When the ErGa3–3C-SiC (100) interface is calculated with r2SCAN with HSE06 band edges (remark: this method failed its lab check; 4f levels left out), the Ec − EF at the interface is 0.49 eV and the EF − Ev at the interface is 1.74 eV.
We ran r2SCAN+rVV10 with HSE06 band edges on Fd-3m HfW2(110) on F-43m GaP(110) (remark: this method failed a lab check: a barrier's change between two metals on one substrate) and found that its Ec − EF at the interface is 1.56 eV and its EF − Ev at the interface is 0.65 eV.